Simulation summary

Task: estimate the SevenNet-l3i5 (machine-learned potential) result for KCuBi2O6 [R32] (remark: doubtful: the cell and its end members may not have kept one structure).
Answer: energy of mixing from CuBiO3 and KBiO3 in the R-3c structure 84.78 meV/atom